First-principles data

formula & symmetry & case & functional & remark & result \\
\hline
intermetallic Al$_3$Li & Pm$\bar{3}$m & paired Al and Li vacancies & r²SCAN & this method missed its lab check on diffusion in compounds; its lowest form is 2 × Li vacancy plus Li on Al's site & transition-state energy referenced to the unreconstructed defect 0.55 eV \\
lutetium silicide (LuSi) & Cmcm & Lu$_{i}$ center & GGA-PBEsol & the same calculation in r2SCAN missed its lab check on diffusion in compounds; its lowest form is Lu on Si's site plus Si interstitial & energy of the saddle point for b-axis diffusion above the unreconstructed defect configuration 1.67 eV \\